Computed values

## Mn$_{5}$Si (space group C2/m), (11-2) surface
RPBE results
remark: relaxed again to a b axis 12% shorter than its try's
adsorption energy of H by RPBE: -0.69 eV
adsorption energy of N by RPBE: -0.95 eV
adsorption energy of H less that of N by RPBE: 0.259 eV

## In$_{15}$GaTe$_{8}$S$_{16}$ (space group Cm)
HSEsol results
volume: 30.7 Å³ per atom